DFT results

compound & case & theory & remark & min E_seg vs. interstitial solute in bulk Cu (E_seg < 0: segregation favored) [eV] \\
\hline
fcc Cu Σ7(111) twist GB with a solute O atom & A = 1.16 nm² per solute & PBEsol & the same calculation in r2SCAN missed its lab check & -0.81 \\